r²SCAN predicts that Be_Al in α-aluminum oxide (R-3c, rhombohedral) (charge -1) (remark: such values missed their lab check, which had only other elements) has an Al 2p binding-energy shift from the defect-free crystal in the initial-state approximation (average of 3 atoms 2.9 Å from the defect center) of -0.50 eV, an Al 2p binding-energy shift from the defect-free crystal in the initial-state approximation (average of 3 atoms 3.0 Å from the defect center) of -0.29 eV, an Al 2p binding energy shift relative to defect-free bulk in the initial-state approximation (single atom 3.1 Å from the defect centre) of -0.99 eV and an Al 2p binding-energy shift from the defect-free crystal in the initial-state approximation (average of 3 atoms 3.9 Å from the defect center) of -0.67 eV. PBEsol + defect scattering theory predicts that Al_Ir in hexagonal Al3Ir (P6_3/mmc, hexagonal) (remark: not checked against measurements; the lattice has imaginary phonons in one or more functionals) has an orientationally averaged specific residual resistivity (dilute limit) of 49.3 μΩ cm per at.%. PBE0-D3(BJ)/SMD//B3LYP-D4 predicts that the aqueous cleavage of the In-N bond of In(OH)2(H2O)-NHIn(OH)2(H2O) (a cluster model of InN) by H2O2 (keeping its O-O bond) (3 further explicit waters, etchant at 1 mol/L, a path on which the metal first binds the new group) (remark: this method missed its lab check; the metal has fewer neighbors than in many solids, so may react far more easily than its film; the metal may hold too few waters; ωB97M-V's barriers on metals are below measured ones; forms with a further bridge, which can be much lower, were left out) has an effective activation Gibbs energy at 25 °C (maximum rise above the lowest preceding minimum, reactants included) of 64.7 kJ mol⁻¹ and a lg(k/s⁻¹) per bond from Eyring theory at 25 °C and c(etchant) = 1 mol/L of 1.5. rev-vdW-DF2//r2SCAN+rVV10 gives the reaction H2O(g) → O(surface) + H2(g) on O/NiAl(110) with 1.1 O atoms nm⁻² adsorbed on the originally clean surface (0.92 nm² cell) (remark: r2SCAN+rVV10 missed its lab check) an average reaction energy from zero to this coverage of -0.76 eV. harmonic transition-state theory on optB88-vdW//rev-vdW-DF2 predicts that Hf(NH)Cl4* dissociation into HfCl4* and NH* on the Hf/N-terminated HfN(100) surface (remark: the same calculation in rev-vdW-DF2 missed its lab check on barriers; the program warned about an electronic state; the barrier may be too low, as DFT didn't follow the whole path) has a log10 of the forward rate constant in s⁻¹ at 200 °C of -8.7, a log10 of the forward rate constant in s⁻¹ at 300 °C of -5.0, a log10 of the forward rate constant in s⁻¹ at 400 °C of -2.4 and a log10 of the reverse rate constant in s⁻¹ at 300 °C, per site at unit coverages of 3.7. HSE06 + transition-state theory with r2SCAN prefactors gives V_O in amorphous Ga-Zn-O (Ga:Zn = 1:2 at. ratio) (156-atom sample no. 4) (remark: a learned potential made the glass; not checked against measurements) a log₁₀ D_q (cm² s⁻¹), q = +2, at 100 °C of -26.1, a log₁₀ D_q (cm² s⁻¹), q = +2, at 200 °C of -20.5, a log₁₀ D_q (cm² s⁻¹), q = +2, at 300 °C of -16.8 and a log₁₀ D_q (cm² s⁻¹), q = +2, at 400 °C of -14.3. transition-state theory on optB88-vdW//r2SCAN+rVV10 predicts that tricarbonyl(1,3-cyclohexadiene)ruthenium adsorbed on a full inhibitor layer of butanal (bound by butanal → C4H7O* + ½ H2; 5.6 per nm²) on clean (100)-oriented TiN surface (1.78 nm² cell) (remark: not checked against measurements; its electronic state is in doubt; with estimated vibrations) has an Arrhenius activation energy of molecular desorption at 250 °C of 0.72 eV, a base-10 logarithm of the rate constant for desorption of the intact molecule in s⁻¹ at 150 °C of 9.4, a base-10 logarithm of the rate constant for desorption of the intact molecule in s⁻¹ at 250 °C of 11.1 and a base-10 logarithm of the rate constant for desorption of the intact molecule in s⁻¹ at 350 °C of 12.2. LAK on r2SCAN geometries gives the O atom (of those within 4 Å) whose 1s level changes most at an O vacancy holding one H (charge -1; with two electrons trapped on metals) in amorphous In-Ga-O with In:Ga = 3:1 (remark: such values missed their lab check; a learned potential made the glass; most sites may ionize in a larger cell; some sites include a lasting rearrangement of the glass; most sites are probably less stable than at charge +1) a ¹⁷O NMR quadrupolar coupling magnitude abs(C_Q), averaged over 9 sites of 3.79 MHz, a lower end of the range of ¹⁷O C_Q magnitudes across 9 sites of 2.15 MHz, an upper end of the range of ¹⁷O C_Q magnitudes across 9 sites of 5.25 MHz, a variability (1 SD) in the magnitude of the ¹⁷O QCC (C_Q) across 9 sites of 1.09 MHz, an absolute value of C_Q(¹⁷O), averaged over the 4 sites with 2 In + 1 Ga coordination of 4.12 MHz and a size of the quadrupole coupling C_Q of ¹⁷O (mean over the 4 sites where it's bonded to 3 In) of 3.87 MHz. PBEsol on HSE06 geometries gives a Si_i-Sn_Si pair in diamond cubic silicon (Fd-3m, cubic) (charge +1, spin 1/2, about Cs symmetry, nucleus: Si with 5 Si at 2.34 to 2.45 Å, 2.44 Å from the atom with the most spin) (remark: this charge is never the stable one) an integrated spin magnetization in the atom's Voronoi volume of 0.040 electrons. r2SCAN+SOC + Boltzmann transport with a constant relaxation time predicts that fluorite-type PtSn2 (r2SCAN structure) (remark: the same calculation in r2SCAN missed its lab check on Hall coefficients for a constant mean free path; the mean Hall coefficient's sign depends on the scattering that is assumed) has a low-field Hall coefficient R_0 at T = 295 K of 1.04 ×10⁻¹⁰ m³/C. r2SCAN+rVV10 gives P21/c HfO2 co-doped with 3.12% Ta on the cation sublattice and 1.56% N on the anion sublattice (stress-free, one quasi-random Hf31TaO63N cell) an ECN of Ta of 6.5, an average length of bonds to Ta of 2.058 Å, an ECN of Hf of 6.7, an average length of bonds to Hf of 2.126 Å, an ECN of O of 3.4 and an average length of bonds to O of 2.125 Å. r2SCAN on r2SCAN+rVV10 geometries predicts that an F atom (bonded to Hf; accepting an H bond from O) of intact adsorbed HfF4 on a-HfO2 (6.7 OH/nm²) (coverage 0.84 per nm²) (remark: one small patch, and a learned potential made the glass) has an atoms-in-molecules (AIM) charge on F in the ground state of -0.72 e, a final-state partial charge on F from Bader analysis, including the charge of the core hole of 0.03 e and a number of electrons gained by the adsorbate on core-hole formation from Bader analysis, which overestimates the charge transfer of 0.26. r²SCAN predicts that a H_i-Si_Hf pair in zircon-type hafnium silicate (charge +1, C1 symmetry, local vibrational mode: the highest of 3, mainly a stretch of O-H) (remark: rough, as the stretch pulls hard on its neighbours) has a H→D isotope shift of the defect's harmonic vibrational frequency of -846.0 cm⁻¹, a harmonic H/D frequency ratio with the defect's H replaced by D of 1.370 and a harmonic wavenumber shift Δν for ¹⁸O-for-¹⁶O substitution at one oxygen atom 1.00 Å from the defect's hydrogen of -10.7 cm⁻¹. ωB97M(2)//PBE0-D3(BJ) gives gaseous HfI2 a singlet–triplet gap, E(triplet) − E(singlet) of 29.6 kJ mol⁻¹. r2SCAN molecular dynamics gives a recoiling C atom in SiC (F-43m) (bonded to 4 Si, 184-atom cell at 0 K, kicked along [1 0.08 0.09], 55° from pointing at a bonded neighbour, on a line that passes 0.5 Å from the C atom 4.3 Å ahead) a maximum kinetic energy of any atom other than the PKA at a recoil energy of 11.9 eV of 2.0 eV, a maximum kinetic energy of any atom other than the PKA at a recoil energy of 14.3 eV of 2.0 eV, a maximum kinetic energy of any atom other than the PKA at a recoil energy of 17.2 eV of 2.8 eV, a maximum kinetic energy of any atom other than the PKA at a recoil energy of 20.6 eV of 1.7 eV, a maximum kinetic energy of any atom other than the PKA at a recoil energy of 22.6 eV of 2.2 eV and a maximum kinetic energy of any atom other than the PKA at a recoil energy of 24.8 eV of 2.7 eV. r²SCAN predicts that an In atom (bonded to 4 O; to 5 O without the defect; 3.78 Å from the defect) at an O vacancy holding one H (charge -1; as H on metal; the missing O was bonded to 1 In, 1 Ga and 2 Zn; nearest metals Ga at 1.7 Å, Zn at 1.9 Å, In at 2.4 Å, Zn at 2.5 Å and Ga at 3.5 Å) in a-InGaZnO4 obtained at a quenching rate of 3 K ps⁻¹ (remark: not checked against measurements; a learned potential made the glass; it may ionize in a larger cell; metals trap two of the electrons, and in HSE06 such forms are almost never as stable as charge +1; without the cell's charged background, about 0.2 eV higher per unit of positive charge; with the core hole its sign may differ) has an initial-state contribution to the In 1s binding energy shift from the average over In atoms in the defect-free film of -0.08 eV and an initial-state ΔBE(In 1s) vs. the same atom without the defect of 0.06 eV. HSE06 on r2SCAN geometries predicts that an O atom (bonded to 2 In, 1 Ga and 1 Zn at 1.83 to 2.49 Å) in a-InGaZnO (In:Ga:Zn = 3:1:2) (defect-free, quenched sample 3) (remark: such values missed their lab check; a learned potential made the glass) has a ¹⁷O C_Q of 3.65 MHz. r²SCAN gives layered hexagonal (held flat) GaN with Er on 33.3% of the cation sites (stress-free, one quasi-random Ga32Er16N48 cell) (remark: not checked against measurements) a unit-cell dimension a of 3.529 Å and a c of 4.801 Å. ωB97M-V//ωB97X-D3(BJ) gives the gas-phase dissociation Zr(OtBu)⁺ → Zr⁺ + OtBu (remark: not checked against measurements; an atom's spin-orbit lowering may be too small) a D(0 K) of 5.58 eV. harmonic transition-state theory on RPBE//rev-vdW-DF2 gives the reaction BH2OC(CF3)(CHC(CF3)(O))* → BHOC(CF3)(CHC(CF3)(O))* + H* on Rh(211) a log10 of the forward rate constant in s⁻¹ at 200 °C of 13.0, a log10 of the forward rate constant in s⁻¹ at 300 °C of 13.1, a log10 of the forward rate constant in s⁻¹ at 400 °C of 13.1, a log10 of the reverse rate constant in s⁻¹ at 300 °C, per site at unit coverages of 7.4 and a log₁₀ of the surface reaction probability per collision from the gas phase at 300 °C of -0.1. r2SCAN+rVV10 predicts that the reaction HfCl4 → HfCl3* + Cl* at a full inhibitor layer of trimethylamine (bound by NMe3 → C3H8N* + ½ H2; 3.4 per nm²) on bare W(110) surface (1.48 nm² cell) (remark: not checked against measurements; the inhibitors move aside, over an unknown barrier) has an E(adsorbed products) − E(separated reactants) of -1.08 eV. LDA + Kubo-Greenwood on PBEsol geometries gives a random distribution of yttrium vacancies in orthorhombic YSi (yttrium monosilicide) (Cmcm, orthorhombic) (6.2 per 100 lattice sites, or 12% of the Y sites, atoms at rest, averaged over directions) (remark: not checked against measurements) a residual electrical resistivity of 160 micro-ohm cm and a ρ_res/c (c = defect concentration) of 26 μΩ cm per % of sites. ωB97M-V//ωB97X-D3(BJ) gives the gas-phase dissociative electron attachment e⁻ + ZnMe(SiMe3) → Zn(SiMe3) + CH3⁻ (remark: not checked against measurements) a thermochemical threshold E_th(0 K) of 2.96 eV. RPA+rSE@PBEsol//r2SCAN+rVV10 gives H2O on (2×1) Si0.5Ge0.5(100) with the dimer dangling bonds saturated by hydrogen, one H per dimer atom (coverage 0.82 per nm², intact) (remark: not checked against measurements; one random arrangement of the alloy) an adsorption energy, negative when adsorption is favourable of -0.26 eV. r²SCAN predicts that an O atom (bonded to 3 In and 1 Zn; 2.79 Å from the defect) at an O vacancy holding one H (charge +1; as H on metal; the missing O was bonded to 3 In and 1 Zn; nearest metals In at 2.1 Å, In at 2.2 Å, Zn at 2.4 Å, In at 2.8 Å and In at 3.4 Å) in a-InGaZnO (In:Ga:Zn = 10:1:1) (remark: such values missed their lab check; a learned potential made the glass) has a ¹⁷O C_Q of 4.10 MHz and a η (EFG) of 0.61. CCSD(T)//ωB97X-D3(BJ) gives gaseous PbOCl (name: chlorooxolead) (remark: not checked against measurements) a vertical ionisation energy (VIE) of 10.32 eV, an adiabatic ionization energy (rearranged cation) of 8.30 eV, a vertical EA of 2.89 eV, an EA_ad of 3.27 eV and an E(neutral) − E(anion) at the anion's equilibrium geometry of 3.71 eV. rev-vdW-DF2 predicts that *SiI2CH3 → *SiICH3 + *I over Mo(110) (remark: this method missed its lab check; the saddle is mainly another motion than the bond's breaking; a reactant or product has no intact minimum; further bonds break past the saddle) has a forward activation barrier from the adsorbed reactant of 0.06 eV. one-shot HSE06 on r2SCAN+rVV10 orbitals and geometries predicts that a free-standing slab model of the anatase (I41/amd) TiO2 (100) surface containing 3 cation layers (bare) (remark: not checked against measurements; it may have no barrier to the lower form; only metastable; the k-mesh can miss a band edge) has an ionisation energy (mean of both faces) of 7.97 eV. HSE06 on r2SCAN geometries gives a Ga atom (bonded to 4 O; 3.92 Å from the defect) at interstitial H (charge -1; as a hydroxyl; nearest metals Ga at 2.5 Å, In at 2.6 Å, Ga at 2.6 Å, In at 2.8 Å and Ga at 2.9 Å) in amorphous In-Ga oxide (In:Ga = 1:2) (remark: such values missed their lab check; a learned potential made the glass; metals trap two of the electrons, and in HSE06 such forms are almost never as stable as charge +1; includes a lasting rearrangement of the glass) a quadrupole interaction constant C_Q of the ⁷¹Ga nucleus of 8.2 MHz. rev-vdW-DF2 predicts that conversion of the ring substituent CH(CH2)2 to CH(CH)(CH2) in adsorbed cyclo[C(CH(CH2)2)CCHC(CH3)(O)CCH], with release of H* onto Ru(10-15) has a carbon-hydrogen distance in the activated complex (bond being broken) of 1.61 Å, an imaginary frequency of the transition state (magnitude, rigid slab) of 876 cm⁻¹, a q_ads(TS), net Bader charge of -1.73 e and a ZPE correction to E_a,fwd of -0.10 eV. DD-PBE0 predicts that an O vacancy in amorphous In-Ga-Zn oxide (In:Ga:Zn = 2:1:2) (remark: a learned potential made the glass; not checked against measurements; in r2SCAN it would probably ionise first at most sites; a larger cell would probably lower r2SCAN's barrier at most sites) has an inter-site standard deviation of the lowest single-step vacancy migration energy, charge 0 of 0.52 eV. r2SCAN+rVV10//rev-vdW-DF2 predicts that the reaction Ti(N(CH3)2)4(g) + 3/2 [Al(N(CH3)2)3]2(g) → Al3Ti(s) + 13 CH3NCH2(g) + 13/2 H2(g) (remark: this method missed its lab check, putting depositions too far uphill) has a reaction energy from total electronic energies of 22.94 eV, a reaction Gibbs energy at 200 °C with all gaseous species at partial pressures of 1 bar of 8.25 eV, a reaction Gibbs energy at 300 °C with all gaseous species at partial pressures of 1 bar of 5.69 eV and a reaction Gibbs energy at 400 °C with all gaseous species at partial pressures of 1 bar of 3.11 eV.